Computed values

clean Si(001)-2×1, reaction SiH4(g) → SiH3* + H* (dissociative adsorption) at the two atoms of one dimer (bare Si and bare Si), 2.36 nm² cell by r2SCAN+rVV10 → zero-point correction to the activation barrier (from the adsorbed state) -0.02 eV, zero-point correction to the transition-state energy (relative to the separated reactants) 0.02 eV, zero-point correction to the adsorption energy before reaction 0.04 eV, zero-point correction to the reaction energy (from the separated reactants to the product) 0.06 eV
α-cristobalite SiO2(101) with 4.9 Q3 silanols (single Si-OH) per nm², reaction O-HfBr3* + H → O-HfBr2* + HBr (ligand's removal by a hydrogen atom; following O-H* + HfBr4 → O-HfBr3* + HBr; the grafted Hf is bonded to one O and one OH of the surface), slab model with a 1.63 nm² lateral cell by r2SCAN+rVV10 → zero-point correction to the activation barrier (from the adsorbed state) 0.10 eV, zero-point correction to the transition-state energy (relative to the separated reactants) 0.12 eV, zero-point correction to the adsorption energy before reaction 0.03 eV, zero-point correction to the reaction energy (from the separated reactants to the separated products) 0.13 eV
Si0.5Ge0.5(001)-2×1 with H surface coverage, in-plane lattice constant fixed to that of Si (ε = −2.0%), reaction H* + H* → H2(g) (recombinative desorption) at the two atoms of one dimer (Ge-H and Ge-H), slab model with a 2.36 nm² lateral cell by r2SCAN+rVV10 (remark: one random arrangement of the alloy; other bonds change too; the surface rearranged as it relaxed) → zero-point correction to the activation barrier -0.11 eV, zero-point correction to the reaction energy (to the separated products) -0.14 eV